Calculated properties

When Pt$_{9}$CuAl$_{2}$ in P4/mmm is calculated with DFT-r2SCAN, the electrons per atom (filled shells, Pt 5d) is 9.0, the band centre from the Fermi level (filled shells, Pt 5d) is -3.58 eV, the electrons per atom (filled shells, Cu 3d) is 9.7, the band centre from the Fermi level (filled shells, Cu 3d) is -2.25 eV, the electrons per atom (filled shells, Al 3p) is 2.1 and the band centre from the Fermi level (filled shells, Al 3p) is -5.09 eV.

When Rb$_{2}$Fe$_{2}$Br$_{7}$ in P1 is calculated with r2SCAN+U+rVV10 shifted to the HSE06 gap, the computed onset above band gap is 0.73 eV, the onset of direct absorption at 10 per μm is 3.42 eV, the direct absorption at 589 nm is 0.00 per μm and the efficiency of an ideal solar cell 0.5 μm thick by direct absorption is 10.6 %.

When Tm$_{2}$Au$_{2}$In in P4/mbm is calculated with DFT-r2SCAN, the volume is 22 Å³ per atom.

We ran DFT-HSE06 on Li$_{2}$NpMo$_{2}$O$_{10}$ in P$\bar{1}$ and found that its computed least direct gap is 3.85 eV.